The (10-10) facet of Pd6SnTe2 (space group P-62m) (6.4 Å thick) was studied in LDA (remark: doubtful: it includes the strain energy of another functional's geometry), where its surface energy per unit area equals 1.08 J/m2. Within PBEsol, the (110) facet of Hf4CoAg (space group P4/mmm) (8.9 Å thick) is found to have a surface energy per unit area of 1.98 J/m2. Within PBEsol, the (001) facet of ScAu4 (space group I4/m) (8.1 Å thick) is found to have a surface energy per unit area of 1.58 J/m2. Within PBEsol, the (110) facet of SrTl (space group Pm-3m) (11.4 Å thick) is found to have a surface energy per unit area of 0.56 J/m2. The (11-20) facet of NaYSSe (space group R3m) (6.0 Å thick) was studied in HSE06, where its surface energy per unit area equals 0.89 J/m2. The (100) surface of Ba3Pd7In2 (space group C2/m) (14.0 Å film) was studied in r²SCAN+SOC (remark: doubtful: it includes the strain energy of another functional's geometry), where its surface energy per unit area equals 0.87 J/m2. Within SevenNet-l3i5 (machine-learned potential), the (11-20) facet of TiPdGe (space group P-6m2) (4.3 Å thick) is found to have a surface energy per unit area of 1.25 J/m2. Within r2SCAN, the (100) facet of Ir8Pt (space group I4/mmm) (12.2 Å thick) is found to have a surface energy per unit area of 3.17 J/m2.